DFT results

Calculations on an O atom (bonded to 2 In and 2 Zn; 3.67 Å from the defect) at interstitial H (charge -1; as a hydroxyl; nearest metals Ga at 2.3 Å, Zn at 2.5 Å, Zn at 2.6 Å, In at 3.0 Å and Zn at 3.1 Å) in amorphous InGaZnO4 quenched at 3 K/ps with LAK on r2SCAN geometries (remark: such values missed their lab check; a learned potential made the glass; it may ionize in a larger cell; metals trap two of the electrons, and in HSE06 such forms are almost never as stable as charge +1) yield a NQCC C_Q for ¹⁷O of -1.98 MHz.